When Mo(CO) adsorbed on Mo(110) precovered with 8.0 O per nm² (1.12 nm² cell) is calculated with rev-vdW-DF2 (remark: the layer rearranges into a higher form than its reference, and a lower one may exist), the shortest bond from adsorbate Mo to surface Mo is 2.45 Å, the shortest bond from adsorbate C to surface Mo is 2.30 Å, the shortest bond from adsorbate O to surface Mo is 2.23 Å, the Mo-C bond length within the adsorbate is 1.99 Å and the C-O bond length within the adsorbate is 1.30 Å.

When Mo(N(CH3)2)4 adsorbed on Mo/N-terminated β-Mo2N(001) is calculated with rev-vdW-DF2, the shortest bond from adsorbate Mo to surface Mo is 2.72 Å, the shortest bond from adsorbate N to surface Mo is 2.17 Å, the longest Mo-N bond length within the adsorbate is 2.24 Å and the longest C-N bond length within the adsorbate is 1.47 Å.